Computed values

Crystal & Case & Method & Remark & Result \\
\hline
Fe on Si's site near the interface of pseudomorphic Si0.75Ge0.25 on Si(001) & 2.1 Å into the Si0.75Ge0.25 from interface 1, at a site bonded to 4 Si & HSE06 & one site in one model & vertical level above valence band of Si0.75Ge0.25 (charge 0 to -1) 0.28 eV; relaxation energy after the vertical transition (charge 0 to -1) 0.08 eV; mass-weighted displacement ΔQ between the charge states (0/-1) 1.5 amu^½ Å \\
a Si vacancy near the interface of HfO2/SiO2 on Si0.75Ge0.25(001) strained to Si & 7.3 Å into the Si0.75Ge0.25 from interface 4, the lower (001) face of Si0.75Ge0.25 against SiO2, at a site bonded to 1 Ge + 3 Si & HSE06 & one site in one model; a nearby site is lower; a lower state of another sort isn't counted; includes a wider rearrangement of the stack; not converged with the cell's size; this method missed its lab check; includes rebonding & vertical level above valence band of Si0.75Ge0.25 (charge -1 to -2) 0.82 eV; relaxation energy after the vertical transition (charge -1 to -2) 0.28 eV; vertical level above valence band of Si0.75Ge0.25 (charge -2 to -1) 0.32 eV; relaxation energy after the vertical transition (charge -2 to -1) 0.22 eV; mass-weighted displacement ΔQ between the charge states (-1/-2) 3.9 amu^½ Å \\
interstitial hydrogen near the interface of SiO$_2$ with Si$_{0.75}$Ge$_{0.25}$(001) pseudomorphically strained to Si & 1.0 Å from interface 2 in a-SiO$_2$, bonded to 1 O for q = +1 and to 1 Si for q = -1 & HSE06 & one site in one model; a metastable level; its rebonding leaves an atom further out short of a bond; this method missed its lab check; includes rebonding & vertical level above valence band of Si0.75Ge0.25 (charge 0 to +1) -0.07 eV; relaxation energy after the vertical transition (charge 0 to +1) 0.75 eV; mass-weighted displacement ΔQ between the charge states (+1/0) 6.6 amu^½ Å \\